First-principles data

Q: What does HSE06 give for pyrite-type CdS2 (space group Pa-3)?
A: The calculated bandgap energy is 2.22 eV.

Task: estimate the r2SCAN result for tetragonal cadmium arsenide (CdAs2) (space group I4_122, tetragonal).
Answer: magnetization M 0.00 μ_B/atom

Q: What does r2SCAN give for the (0001) face of palmierite-type Ba3P2O8?
A: The semilocal IP is 4.47 eV and the semilocal electron affinity χ = E_vac − E_C is -1.47 eV.

Task: estimate the r2SCAN result for CeGeSi (space group I41md).
Answer: E_form -0.64 eV per atom

Q: What does r2SCAN give for tetragonal intermetallic ScPtCu2 (space group P4/mmm, tetragonal)?
A: The mass per unit volume is 10.42 g/cm³, the energy relative to competing phases is 148 meV per atom, the atomisation energy per atom is 4.89 eV per atom and the DOS at the Fermi level is 0.60 per eV per atom.

Q: What does the study of a defect (r2SCAN+rVV10, against HSE06's band edges) give for Te on Cl's site in NbSe2Cl2 (space group P-1)?
A: The E_f(defect) at E_F = (E_V + E_C)/2 for the most favorable chemical potentials is 1.14 eV.

Q: What does PBEsol give for orthorhombic calcium titanium oxide (CaTi2O5) (space group Pmmn, orthorhombic)?
A: The bulk modulus is 69 GPa.

Q: What does r2SCAN+rVV10 give for the (121) face of orthorhombic NbBiO4?
A: The surface formation energy is 0.90 J/m2.